First-principles data

| Crystal | System | Method | Remark | Unit-cell parameter a [Å] |
|---|---|---|---|---|
| Y-doped zinc-blende Zn0.67Mg0.33O (8.33% of cation sites) with 4.17% compensating cation vacancies | unstressed, disorder represented by a single Zn26Mg16Y4O48 quasirandom cell | DFT-PBEsol | not checked against measurements | 4.584 |